We ran RPBE on a 2D slab of HfSeTe (both in-plane lattice constants changed by +3%) and found that its E_vac − E_CBM is 4.53 eV.
When orthorhombic Ag3Cu3Sn2 in Amm2, orthorhombic is calculated with PET-OMat-S (machine-learned potential), the compression modulus is 85 GPa.